{"formula": "CsTi3SnBi3", "sg": "R-3m", "xc": "r²SCAN+rVV10", "net magnetic moment [μB/atom]": 0.00}
{"formula": "ScTaGe4", "sg": "Amm2", "xc": "r2SCAN meta-GGA", "net magnetic moment [μB/atom]": 0.00}
{"formula": "SnGe2S5", "sg": "I4_1md", "xc": "r²SCAN+rVV10", "net magnetic moment [μB/atom]": 0.00}
{"formula": "Mg2AlO2(BO3)", "sg": "Pbam", "xc": "r²SCAN+rVV10", "net magnetic moment [μB/atom]": 0.00}
{"formula": "CaPd3Ti4O12", "sg": "Im-3", "xc": "HSE06 hybrid DFT", "net magnetic moment [μB/atom]": 0.00}
{"formula": "FeNi2Te", "sg": "Cmcm", "xc": "r2SCAN meta-GGA", "remark": "the magnetic order is undecided", "net magnetic moment [μB/atom]": 0.94}
{"formula": "Sm2Ni2I", "sg": "P63/mmc", "xc": "r2SCAN meta-GGA", "remark": "4f moments left out; the magnetic order is undecided", "net magnetic moment [μB/atom]": 0.03}
{"formula": "Cs2Au", "sg": "P63/mmc", "xc": "r²SCAN+rVV10", "remark": "the magnetic order is undecided", "net magnetic moment [μB/atom]": 0.15}
{"formula": "TlAuTe2", "sg": "P4/mbm", "xc": "HSE06 hybrid DFT", "net magnetic moment [μB/atom]": 0.00}
{"formula": "AgCl", "sg": "Cmcm", "xc": "rev-vdW-DF2", "net magnetic moment [μB/atom]": 0.00}
{"formula": "ZnAl2SiN4", "sg": "I-4", "xc": "r2SCAN meta-GGA", "net magnetic moment [μB/atom]": 0.00}
{"formula": "Y2Mg7OsAu8Sn9", "sg": "Imm2", "xc": "DFT (PBEsol)", "net magnetic moment [μB/atom]": 0.00}
{"formula": "La2NdCuAl2O9", "sg": "P-3c1", "xc": "r2SCAN meta-GGA", "remark": "4f moments left out", "net magnetic moment [μB/atom]": 0.00}
{"formula": "Ti2Re", "sg": "P-3m1", "xc": "r2SCAN meta-GGA", "net magnetic moment [μB/atom]": 0.00}
{"formula": "BaTe2O7", "sg": "P2_12_12_1", "xc": "r2SCAN meta-GGA", "net magnetic moment [μB/atom]": 0.00}
{"formula": "CsNb3O7", "sg": "Pnma", "xc": "r2SCAN meta-GGA", "remark": "the magnetic order is undecided", "net magnetic moment [μB/atom]": 0.18}